## Zr2HgAl [P4/mmm]
r²SCAN results
volume: 20.1 Å³/atom

## CoNiSi₂ [Pmc2₁], -1% biaxial strain in the (001) plane
PET-OMat-S (machine-learned potential) results
volume: 11.8 Å³/atom

## Zn₂HfSnO₆ [R3]
GGA-PBEsol results
volume: 11.4 Å³/atom

## Ni₂AuZn [P4/mmm], at 7.5 GPa
r²SCAN results
volume: 12.3 Å³/atom

## Lu₂NBi [P4/nmm]
HSE results
volume: 22.0 Å³/atom

## Ga₅AlN₃P₃ [P3m1]
BEEF-vdW results
volume: 16.0 Å³/atom

## K₃Rb₂AuO₂Te [P4̄m2]
r²SCAN results
volume: 31.5 Å³/atom

## ZnMnO₂F₂ [Cmmm]
r2SCAN+rVV10 results
volume: 10.9 Å³/atom

## TlZnI3 [C2/m]
rev-vdW-DF2 results
volume: 38.4 Å³/atom

## Mo₂VReS₈ [Imm2], +2.4% biaxial strain in the (010) plane
PET-OMat-S+D3(BJ) (machine-learned potential) results
volume: 17.8 Å³/atom

## FrRbNaSb [P3̄m1]
PET-MAD-S 1.6+D3(BJ) (machine-learned potential) results
volume: 43.1 Å³/atom

## AuRuNiSi3 [Pm]
GGA-PBEsol results
volume: 13.5 Å³/atom